DFT results

- orthorhombic Cu2Pt3Ti (Cmmm): PET-OMAD-S (machine-learned potential) modulus of rigidity (Hill average) 86.85 GPa, isotropic Young's modulus in the Voigt–Reuss–Hill (VRH) scheme 228.6 GPa, VRH Poisson's ratio 0.316, longitudinal wave speed c_L in a polycrystal 4.591 km s⁻¹, transverse wave speed c_T in a polycrystalline solid 2.381 km s⁻¹, Debye temperature from elastic constants 331.3 K